Relaxed structures from a DFT study of atomic H adsorbed on Ni/Si-terminated NiSi(111) precovered with 8.6 CO per nm²

They can include metastable forms and reference structures, such as a clean host or a free molecule. Learned potentials proposed many of the starting structures, and made any amorphous part.

A slab (C10HNi42O10Si48), relaxed in rev-vdW-DF2 with the first 51 atoms held:
111
Lattice="12.2077 0 0 -3.6401 9.4845 0 0 0 25" pbc="T T F"
Si 10.925 0.632 6
Si 5.643 3.794 6
Si 0.36 6.955 6
Ni 10.224 2.833 6.214
Ni 4.942 5.995 6.214
Ni -0.341 9.156 6.214
Si 5.426 0.475 6.349
Si 0.144 3.637 6.349
Si 7.069 6.798 6.349
Si 1.746 1.488 6.425
Si 8.671 4.65 6.425
Si 3.389 7.811 6.425
Ni 3.874 2.291 6.56
Ni -1.409 5.453 6.56
Ni 5.516 8.614 6.56
Si 8.455 1.331 6.774
Si 3.172 4.492 6.774
Si -2.11 7.654 6.774
Ni 6.365 2.25 7.511
Ni 1.083 5.412 7.511
Ni 8.008 8.573 7.511
Ni -0.119 1.743 7.78
Ni 6.806 4.905 7.78
Ni 1.523 8.066 7.78
Si 9.998 2.662 8.517
Si 4.716 5.824 8.517
Si -0.567 8.985 8.517
Ni 2.372 1.702 8.731
Ni 9.297 4.863 8.731
Ni 4.015 8.025 8.731
Si 6.102 0.357 8.942
Si 4.499 2.505 8.866
Si 0.82 3.518 8.942
Si -0.783 5.667 8.866
Si 7.745 6.68 8.942
Si 6.142 8.828 8.866
Ni 8.229 1.16 9.077
Ni 2.947 4.321 9.077
Ni -2.336 7.483 9.077
Si 0.603 0.2 9.291
Si 7.528 3.361 9.291
Si 2.246 6.522 9.291
Ni 10.721 1.119 10.028
Ni 5.438 4.28 10.028
Ni 0.156 7.441 10.028
Ni 4.236 0.612 10.296
Ni -1.046 3.773 10.296
Ni 5.879 6.934 10.296
Si 2.147 1.531 11.033
Si 9.072 4.692 11.033
Si 3.789 7.854 11.033
Ni 6.705 0.556 11.193
Ni 1.45 3.708 11.195
Ni 8.325 6.911 11.268
Si -1.728 7.713 11.341
Si 8.845 1.375 11.379
Si 3.582 4.546 11.376
Si -0.05 5.547 11.427
Si 6.809 8.735 11.478
Ni 0.36 0.034 11.635
Si 5.207 2.355 11.558
Ni 7.313 3.156 11.555
Ni 2.04 6.334 11.645
Si 6.614 5.372 11.836
Si -0.363 2.258 11.868
Si 1.334 8.57 11.855
Ni 9.718 3.154 12.594
Ni -1.942 5.784 12.61
Ni 4.513 6.329 12.586
Ni -0.832 9.437 12.584
Ni 3.284 2.636 12.797
Ni 4.932 9.007 12.792
Si 6.53 0.405 13.531
Si 1.274 3.489 13.51
Si 8.086 6.699 13.6
Si 0.977 0.649 13.869
Si 7.764 3.497 13.871
Si 4.211 4.409 13.914
Ni 0.524 5.688 13.866
Si 2.634 6.79 13.91
Si -1.032 7.482 13.879
Ni 7.438 8.936 13.906
Si 9.501 1.226 13.951
Ni 5.569 2.539 14.145
Ni 6.373 5.284 14.191
Ni 1.054 8.457 14.234
Ni -0.641 2.302 14.267
Si -1.53 4.415 14.281
Si 5.513 7.505 14.34
Si 3.749 1.097 14.35
C 9.694 6.469 14.513
C 8.457 2.209 15.278
C 3.29 5.47 15.285
O 9.899 5.409 15.445
C 2.23 0.985 15.554
C 0.464 5.513 15.644
C 7.793 8.749 15.644
H 5.074 7.714 15.76
C 5.456 2.452 15.943
C 6.561 5.333 15.976
C 1.196 8.512 16.022
C -0.676 2.37 16.064
O 8.363 2.205 16.471
O 3.307 5.426 16.482
O 1.946 1.04 16.705
O 0.471 5.4 16.788
O 8.005 8.562 16.759
O 5.394 2.371 17.087
O 6.764 5.383 17.102
O -0.749 2.447 17.205
O 1.338 8.553 17.16

A slab (C10HNi42O10Si48), relaxed in rev-vdW-DF2 with the first 51 atoms held:
111
Lattice="12.2077 0 0 -3.6401 9.4845 0 0 0 25" pbc="T T F"
Si 10.925 0.632 6
Si 5.643 3.794 6
Si 0.36 6.955 6
Ni 10.224 2.833 6.214
Ni 4.942 5.995 6.214
Ni -0.341 9.156 6.214
Si 5.426 0.475 6.349
Si 0.144 3.637 6.349
Si 7.069 6.798 6.349
Si 1.746 1.488 6.425
Si 8.671 4.65 6.425
Si 3.389 7.811 6.425
Ni 3.874 2.291 6.56
Ni -1.409 5.453 6.56
Ni 5.516 8.614 6.56
Si 8.455 1.331 6.774
Si 3.172 4.492 6.774
Si -2.11 7.654 6.774
Ni 6.365 2.25 7.511
Ni 1.083 5.412 7.511
Ni 8.008 8.573 7.511
Ni -0.119 1.743 7.78
Ni 6.806 4.905 7.78
Ni 1.523 8.066 7.78
Si 9.998 2.662 8.517
Si 4.716 5.824 8.517
Si -0.567 8.985 8.517
Ni 2.372 1.702 8.731
Ni 9.297 4.863 8.731
Ni 4.015 8.025 8.731
Si 6.102 0.357 8.942
Si 4.499 2.505 8.866
Si 0.82 3.518 8.942
Si -0.783 5.667 8.866
Si 7.745 6.68 8.942
Si 6.142 8.828 8.866
Ni 8.229 1.16 9.077
Ni 2.947 4.321 9.077
Ni -2.336 7.483 9.077
Si 0.603 0.2 9.291
Si 7.528 3.361 9.291
Si 2.246 6.522 9.291
Ni 10.721 1.119 10.028
Ni 5.438 4.28 10.028
Ni 0.156 7.441 10.028
Ni 4.236 0.612 10.296
Ni -1.046 3.773 10.296
Ni 5.879 6.934 10.296
Si 2.147 1.531 11.033
Si 9.072 4.692 11.033
Si 3.789 7.854 11.033
Ni 6.727 0.557 11.191
Ni 8.357 6.883 11.185
Ni 1.389 3.75 11.269
Si 3.553 4.551 11.344
Si 8.86 1.387 11.364
Si 5.24 2.398 11.449
Si -1.715 7.701 11.395
Si -0.121 5.564 11.505
Si 6.842 8.69 11.524
Ni 7.331 3.193 11.63
Ni 2 6.351 11.629
Ni -3.257 9.481 11.576
Si -0.303 2.213 11.835
Si 6.6 5.417 11.845
Si 1.294 8.577 11.863
Ni 2.826 0.007 12.598
Ni 3.315 2.628 12.598
Ni 9.799 3.127 12.578
Ni 4.437 6.283 12.582
Ni -2.018 5.817 12.823
Ni 4.936 8.992 12.768
Si 6.575 0.331 13.495
Si 8.156 6.726 13.512
Si 1.219 3.51 13.637
Si 0.893 0.362 13.87
Ni 6.003 2.588 13.878
Si 8.053 3.88 13.875
Si 4.3 4.297 13.865
Si 2.606 6.933 13.881
Si -1.037 7.56 13.941
Si 9.47 1.261 13.989
Ni 0.494 5.75 13.968
Ni 7.257 8.878 14.055
Si 3.941 1.304 14.244
Ni -0.536 2.103 14.2
Ni 6.295 5.358 14.225
Si -1.39 4.279 14.32
Si 5.365 7.477 14.325
Ni 1.036 8.63 14.255
C 2.843 3.298 14.536
H 8.792 1.496 15.31
C -2.079 8.547 15.268
O 3.132 2.232 15.441
C 9.29 4.242 15.538
C 3.854 7.343 15.542
C 6.253 2.339 15.622
C 0.799 5.595 15.721
C 7.134 8.768 15.845
C -0.383 2.156 15.99
C 6.262 5.437 16.026
C 0.997 8.738 16.053
O -2.164 8.539 16.462
O 6.389 2.138 16.748
O 9.007 4.379 16.682
O 3.582 7.38 16.697
O 0.995 5.436 16.843
O 7.074 8.699 16.992
O -0.207 2.221 17.122
O 6.181 5.496 17.168
O 0.938 8.863 17.19

A slab (C10HNi42O10Si48), relaxed in rev-vdW-DF2 with the first 51 atoms held:
111
Lattice="12.2077 0 0 -3.6401 9.4845 0 0 0 25" pbc="T T F"
Si 10.925 0.632 6
Si 5.643 3.794 6
Si 0.36 6.955 6
Ni 10.224 2.833 6.214
Ni 4.942 5.995 6.214
Ni -0.341 9.156 6.214
Si 5.426 0.475 6.349
Si 0.144 3.637 6.349
Si 7.069 6.798 6.349
Si 1.746 1.488 6.425
Si 8.671 4.65 6.425
Si 3.389 7.811 6.425
Ni 3.874 2.291 6.56
Ni -1.409 5.453 6.56
Ni 5.516 8.614 6.56
Si 8.455 1.331 6.774
Si 3.172 4.492 6.774
Si -2.11 7.654 6.774
Ni 6.365 2.25 7.511
Ni 1.083 5.412 7.511
Ni 8.008 8.573 7.511
Ni -0.119 1.743 7.78
Ni 6.806 4.905 7.78
Ni 1.523 8.066 7.78
Si 9.998 2.662 8.517
Si 4.716 5.824 8.517
Si -0.567 8.985 8.517
Ni 2.372 1.702 8.731
Ni 9.297 4.863 8.731
Ni 4.015 8.025 8.731
Si 6.102 0.357 8.942
Si 4.499 2.505 8.866
Si 0.82 3.518 8.942
Si -0.783 5.667 8.866
Si 7.745 6.68 8.942
Si 6.142 8.828 8.866
Ni 8.229 1.16 9.077
Ni 2.947 4.321 9.077
Ni -2.336 7.483 9.077
Si 0.603 0.2 9.291
Si 7.528 3.361 9.291
Si 2.246 6.522 9.291
Ni 10.721 1.119 10.028
Ni 5.438 4.28 10.028
Ni 0.156 7.441 10.028
Ni 4.236 0.612 10.296
Ni -1.046 3.773 10.296
Ni 5.879 6.934 10.296
Si 2.147 1.531 11.033
Si 9.072 4.692 11.033
Si 3.789 7.854 11.033
Ni 8.37 6.872 11.195
Ni 6.704 0.592 11.277
Si 8.857 1.395 11.348
Ni 1.397 3.741 11.269
Si 5.225 2.42 11.431
Si 3.566 4.561 11.356
Si -1.703 7.71 11.38
Si 6.876 8.706 11.422
Si -0.108 5.553 11.492
Ni 0.398 -0.001 11.624
Ni 7.33 3.209 11.629
Ni 2.012 6.327 11.633
Si -0.306 2.223 11.844
Si 1.322 8.557 11.835
Si 6.559 5.421 11.864
Ni 2.88 0.014 12.58
Ni 3.317 2.635 12.608
Ni 9.772 3.116 12.594
Ni 4.996 8.94 12.621
Ni 4.395 6.311 12.678
Ni -1.993 5.794 12.809
Si 8.19 6.634 13.508
Si 6.525 0.337 13.61
Si 1.212 3.521 13.656
Ni 5.978 2.601 13.822
Si 1.002 0.446 13.888
Si 9.563 1.165 13.878
Si 7.992 3.872 13.881
Si 4.288 4.307 13.886
Si -1.054 7.575 13.905
Ni 7.477 8.847 13.86
Ni 0.38 5.727 13.961
Si 2.534 6.748 13.998
Si 3.972 1.278 14.24
Ni 1.076 8.548 14.211
Ni -0.563 2.106 14.25
Si -1.458 4.263 14.345
Ni 6.255 5.43 14.287
Si 5.47 7.582 14.294
C 2.845 3.285 14.542
C 8.113 0.153 14.554
C -1.951 8.665 15.274
O 3.153 2.211 15.433
H 2.992 6.432 15.403
O 4.702 8.573 15.47
C 6.328 2.405 15.559
C 9.22 4.232 15.552
C 7.45 8.632 15.635
C 0.526 5.576 15.738
C -0.433 2.14 16.045
C 1.212 8.607 16.001
C 6.149 5.495 16.079
O -1.905 8.664 16.471
O 6.478 2.241 16.689
O 8.93 4.36 16.696
O 7.474 8.484 16.776
O 0.658 5.425 16.871
O 1.4 8.664 17.13
O -0.291 2.19 17.181
O 6.015 5.548 17.217

A slab (C10Ni42O10Si48), relaxed in rev-vdW-DF2 with the first 51 atoms held:
110
Lattice="12.2077 0 0 -3.6401 9.4845 0 0 0 25" pbc="T T F"
Si 10.925 0.632 6
Si 5.643 3.794 6
Si 0.36 6.955 6
Ni 10.224 2.833 6.214
Ni 4.942 5.995 6.214
Ni -0.341 9.156 6.214
Si 5.426 0.475 6.349
Si 0.144 3.637 6.349
Si 7.069 6.798 6.349
Si 1.746 1.488 6.425
Si 8.671 4.65 6.425
Si 3.389 7.811 6.425
Ni 3.874 2.291 6.56
Ni -1.409 5.453 6.56
Ni 5.516 8.614 6.56
Si 8.455 1.331 6.774
Si 3.172 4.492 6.774
Si -2.11 7.654 6.774
Ni 6.365 2.25 7.511
Ni 1.083 5.412 7.511
Ni 8.008 8.573 7.511
Ni -0.119 1.743 7.78
Ni 6.806 4.905 7.78
Ni 1.523 8.066 7.78
Si 9.998 2.662 8.517
Si 4.716 5.824 8.517
Si -0.567 8.985 8.517
Ni 2.372 1.702 8.731
Ni 9.297 4.863 8.731
Ni 4.015 8.025 8.731
Si 6.102 0.357 8.942
Si 4.499 2.505 8.866
Si 0.82 3.518 8.942
Si -0.783 5.667 8.866
Si 7.745 6.68 8.942
Si 6.142 8.828 8.866
Ni 8.229 1.16 9.077
Ni 2.947 4.321 9.077
Ni -2.336 7.483 9.077
Si 0.603 0.2 9.291
Si 7.528 3.361 9.291
Si 2.246 6.522 9.291
Ni 10.721 1.119 10.028
Ni 5.438 4.28 10.028
Ni 0.156 7.441 10.028
Ni 4.236 0.612 10.296
Ni -1.046 3.773 10.296
Ni 5.879 6.934 10.296
Si 2.147 1.531 11.033
Si 9.072 4.692 11.033
Si 3.789 7.854 11.033
Ni 6.73 0.549 11.208
Ni 8.35 6.887 11.19
Ni 1.388 3.742 11.278
Si 3.547 4.538 11.342
Si 8.873 1.374 11.367
Si 5.241 2.391 11.441
Si -1.718 7.707 11.387
Si -0.125 5.566 11.498
Ni 7.33 3.182 11.646
Ni 1.995 6.347 11.626
Si 6.845 8.683 11.575
Ni -3.255 9.482 11.553
Si -0.318 2.201 11.837
Si 6.622 5.404 11.848
Si 1.268 8.568 11.864
Ni 9.836 3.166 12.51
Ni 2.793 0.002 12.607
Ni 3.334 2.615 12.615
Ni 4.439 6.264 12.568
Ni -2.014 5.857 12.804
Ni 4.91 8.963 12.784
Si 6.539 0.293 13.511
Si 8.133 6.742 13.53
Si 1.185 3.503 13.632
Si 0.803 0.339 13.861
Ni 5.882 2.532 13.885
Si 4.266 4.304 13.878
Si 2.611 6.932 13.873
Si 9.331 1.356 13.951
Si 8.054 3.484 14.005
Ni 0.481 5.755 13.956
Si -1.077 7.562 13.959
Ni 7.149 8.916 14.132
Ni -0.596 2.114 14.206
Ni 6.34 5.26 14.204
Si 3.841 1.26 14.275
Si -1.441 4.298 14.293
Si 5.4 7.397 14.318
Ni 0.994 8.595 14.265
C 2.802 3.291 14.537
C -2.142 8.534 15.268
O 3.057 2.228 15.456
C 3.868 7.287 15.527
C 6.074 2.266 15.639
C 9.289 4.189 15.554
C 0.8 5.568 15.703
C 7.04 8.805 15.928
C -0.411 2.187 15.991
C 6.309 5.352 16.003
C 0.965 8.686 16.063
O -2.248 8.541 16.461
O 9.028 4.413 16.691
O 3.601 7.357 16.682
O 6.228 2.06 16.762
O 1.008 5.397 16.822
O -0.22 2.26 17.119
O 6.225 5.427 17.144
O 6.974 8.726 17.072
O 0.894 8.782 17.203
